First-principles data

[DFT-PBEsol] AgAuTe in C2/m, (001) surface, 5.6 Å film: electron work function = 5.11 eV
[DFT (LDA)] MnPdGa2 in P4/mmm, (110) surface, 3.9 Å film: electron work function = 4.65 eV
[DFT-r2SCAN] rhombohedral Mn2YSi in R3m, no. 160, (11-20)-oriented surface, 5.8 Å thick film (remark: doubtful): electron work function = 3.92 eV
[DFT-HSE06] NbCr2Se6, neutral Nb-on-Cr antisite in a sheet, 27-atom cell (remark: doubtful: this k-mesh is coarse for a metal): electron work function = 5.51 eV
[DFT-PBEsol] LiScIrSb in F-43m, (110) surface, 6.8 Å film: electron work function = 2.79 eV
[DFT-r2SCAN] ZrCoBC in P4/nmm, (100) surface, 6.7 Å film: electron work function = 4.33 eV
[HISS] cubic Ag (elemental silver) in Fm-3m, no. 225, (311)-oriented surface, 4.9 Å thick film: electron work function = 4.11 eV; vs measured: Ag (Fm-3m): work function 4.3 eV (approximate)
[DFT-PBEsol] cubic Ni6BSn2 in Fm-3m, no. 225, (111)-oriented surface, 13.0 Å thick film: electron work function = 4.83 eV
[DFT-r2SCAN] tetragonal Bi2GaBa7O2 in I4/mmm, no. 139, (100)-oriented surface, 7.9 Å thick film: electron work function = 2.44 eV
[optB88-vdW] eta-Sn4Au in Ccce, no. 68, (001)-oriented surface, 13.0 Å thick film: electron work function = 4.27 eV
[DFT (LDA)] monoclinic MoTa5 in C2/m, no. 12, (100)-oriented surface, 19.6 Å thick film: electron work function = 3.42 eV
[PBEsol+SOC] orthorhombic Al6NiFe5 in Cmmm, no. 65, (010)-oriented surface, 6.0 Å thick film: electron work function = 4.78 eV